Computed values

Compound & Symmetry & Method & DOS near E$_{F}$ (about ±0.4 eV) [states/eV per atom] \\
\hline
CaYSe2 & P4/mmm & AM05+SOC & 0.323 \\